DFT results

amorphous InGaZnO<sub>4</sub> with an O vacancy, quenched at a rate of 270 K/ps, realization no. 5 of the 168-atom cell, electron chemical potential at the CBM, atomic reference ½O<sub>2</sub>; DFT-HSE06 (remark: a learned potential made the glass; not checked against measurements; corrected for the glass's own relaxation; a lower path may be missing); ΔE<sub>f</sub>(min) + ΔE<sub>m</sub>(long-range) for charge state +2 3.45 eV